α-cristobalite SiO2(101) with 4.9 single silanols per nm², reaction O-H* + SiMe3Cl → O-SiMe3* + HCl (first ligand exchange), 1.63 nm² cell
functional: transition-state theory on HSE06-D3(BJ)//r2SCAN+rVV10
remark: r2SCAN+rVV10 missed its lab check on barriers
log10 of the rate constant of crossing the barrier in s⁻¹ (from the adsorbed state, 300 °C): 2.0
log10 of the rate constant of crossing the barrier in s⁻¹ (from the adsorbed state, 400 °C): 3.4

H-terminated Ge(001)-(2×1) under +1.5% biaxial strain, reaction H* + H* → H2(g) (recombinative desorption) at neighbouring atoms of two dimers in one row (Ge-H and Ge-H), slab model with a 2.64 nm² lateral cell
functional: transition-state theory on HSE06-D3(BJ)//r2SCAN+rVV10 with a ωB97M-V cluster correction
remark: r2SCAN+rVV10 missed its lab check on barriers
log10 of the rate constant of crossing the barrier in s⁻¹ (300 °C): -5.8
log10 of the rate constant of crossing the barrier in s⁻¹ (400 °C): -3.0
log10 of the rate constant of crossing the barrier in s⁻¹ (500 °C): -0.9

Si0.5Ge0.5(100) (2×1) reconstruction with one Cl on each atom of the dimers, etch step (*Si)SiCl3 + *Ge-Cl → *Si-*Ge + SiCl4(g), where the two that stay were already bonded before the step (SiCl4 leaving, with a neighbour's Cl; once the site has reacted with 2 HCl), periodic surface cell, 1.22 nm² in area
functional: transition-state theory on r2SCAN+rVV10
remark: this method missed its lab check on barriers; includes the strain of a crowded layer; one random arrangement of the alloy
log10 of the rate constant of crossing the barrier in s⁻¹ (25 °C): -8.3
log10 of the rate constant of crossing the barrier in s⁻¹ (250 °C): 1.0
log10 of the rate constant of crossing the barrier in s⁻¹ (600 °C): 5.9

otherwise H-saturated Si(001)(2×1), reaction GeH3* → GeH* + H2(g) (elimination from an adsorbed fragment; the group's H leaves with one of its own H atoms) at the two atoms of one dimer (Si-GeH3 and Si-H), slab model with a 2.36 nm² lateral cell
functional: transition-state theory on RPBE//r2SCAN+rVV10
remark: not checked against measurements; a higher saddle may lie on the way; the surface rearranged as it relaxed
log10 of the rate constant of crossing the barrier in s⁻¹ (400 °C): 1.5
log10 of the rate constant of crossing the barrier in s⁻¹ (600 °C): 4.1
log10 of the rate constant of crossing the barrier in s⁻¹ (800 °C): 5.8
log10 of the rate constant of crossing the barrier in s⁻¹ (1000 °C): 7.0